Mg2Co4As3P (Amm2) by HSE06 (remark: doubtful) -> mixing energy relative to MgCo₂P₂ and MgCo₂As₂ in the I4/mmm structure -16.40 meV/atom